Calculated properties

| crystal | symmetry | system | method | remark | result | experiment |
|---|---|---|---|---|---|---|
| AuPb₂Si₂ | Aea2 | - | DFT (PBE) | - | formation energy per atom 0.12 eV atom⁻¹ | - |
| GeO₂ | P2₁3 | - | DFT-LDA | - | theoretical density 3.817 g/cm^3 | GeO2 (tetragonal, P42/mnm): density = 6.239 g/cm³ (298 K) |
| RbFeCl₃ | P6₃/mmc | +2% biaxial strain in the (0001) plane, other dimensions held | HSEsol | - | total magnetic moment per atom 0.80 μB/atom | - |
| Yb₂SO | P4/mmm | - | DFT (PBE) | doubtful | Voigt–Reuss–Hill shear modulus 62.67 GPa; VRH Young's modulus 148.2 GPa; C11 159.2 GPa; C12 50.84 GPa; C13 22.98 GPa; C33 187.3 GPa | - |